Simulation summary

We ran r2SCAN on a-Fe0.65B0.25Si0.1 (remark: a learned potential made the glass) and found that its density is 6.84 g/cm3.